Computed values

PBEsol predicts that a two-dimensional crystal of SnGeSe2 (biaxial in-plane strain ε = +2%) has an average nearest-neighbor distance of 2.594 angstrom, a thickness between the outermost atoms of 2.656 angstrom, a shortest center-to-vertex distance in the Se coordination polyhedron of 2.513 angstrom and a first-shell Se bond distance (max.) of 3.142 angstrom.